First-principles data

- ordered SnSe1.5S0.5, two-dimensional crystal: HSE06 calculated band gap 1.42 eV
- Cd (Im-3m): r²SCAN+D3(BJ) (remark: doubtful) mean Fermi velocity 14.83 10⁵ m/s
- As6SSe4Te4, two-dimensional crystal, at the lattice parameters of Sb6SSe4Te4: WC (remark: doubtful: a control may not isolate what it is meant to, or may not be quite as described) ionization potential 5.51 eV
- LaAlS3 (No. 119): PET-OMat-S+D3(BJ) (machine-learned potential) formation energy -1.58 eV per atom
- anatase HfO2 (I41/amd): LDA (VWN) mean electron effective mass 0.58 electron masses
- ordered In0.25Ga0.75Te (No. 156): GW (G₀W₀@PBE) calculated smallest direct gap 1.155 eV
- ordered PbMo0.5W0.5O4 (No. 82), -1% axial strain in the [110] direction: PET-OMat-S (machine-learned potential) volume 15.6 Å³ per atom
- TaNbRu5Co (No. 25): PET-OMat-S (machine-learned potential) bulk modulus 254 GPa
- Ba2InTaO6 (No. 123), biaxially strained by -1% in the (110) plane: PBE (remark: doubtful) mean electron effective mass 0.45 electron masses
- MnTaSe2Te2 (P-6m2): HSE03 (remark: not the ground state) largest spin moment on one atom 3.785 μB
- ordered Ga0.5Al0.5N (No. 156), biaxially strained by -0.8% in the (10-10) plane: PBE energy relative to the unstrained cell 1.726 meV/atom, mean in-plane stress, positive in tension -3.102 GPa
- AuCuV2Se4 (No. 187), at 5 gigapascals: PBEsol density of states within about 0.2 eV of the Fermi level 0.434 states/eV per atom